At the r2SCAN+rVV10 level, W ad-cluster of 3 atoms on a freestanding MoS2 sheet one layer thick, lacking one in 16 of its top S atoms (lowest total energy among the structures sampled, no cluster-surface reaction) (remark: this method missed its lab check; rests on an intact structure that is metastable against reacting with the surface; the flat form isn't level) shows an energy per atom relative to the bulk metal of 3.30 eV and a binding energy per atom against free atoms (positive if bound) of 5.05 eV.

According to B3LYP-D4/C-PCM, the aqueous cleavage of the Si-Si bond of SiH2(OH)-SiH2CH3 (a cluster model of carbon-doped silicon) by OH⁻ (with 3 extra explicit water molecules and 1 M etchant, via an associative route) (remark: this method missed its lab check) has a Gibbs energy rise at 25 °C (between the two points that set ωB97M-V's barrier) of 84.2 kJ/mol.

According to B3LYP-D4/C-PCM, the intermediate in the aqueous cleavage of the Si-O bond of Si(OSiH3)(OH)2-OSiH3 (a cluster model of SiO2) by OH⁻ with N(CH3)4⁺ (3 further explicit waters, etchant at 1 mol/L, its parts already together, associative path; at this point: adduct) has a Si-O distance (bond to the leaving group) of 1.792 Å.

At the RPBE on rescaled r2SCAN geometries level, a free-standing 0.64 nm thick (110) film of IrAl (Pm-3m) (3 atomic layers, with 7.9 F atoms/nm² adsorbed in an ordered layer on the top face, 300 K, current along [001]) (remark: not checked against measurements) shows a ballistic conductance per width (Fermi level shifted by -0.2 eV) of 6.65 G₀/nm, a ballistic conductance per width (Fermi level shifted by -0.1 eV) of 7.08 G₀/nm, a ballistic conductance per width (Fermi level shifted by +0.1 eV) of 6.42 G₀/nm and a ballistic conductance per width (Fermi level shifted by +0.2 eV) of 6.22 G₀/nm.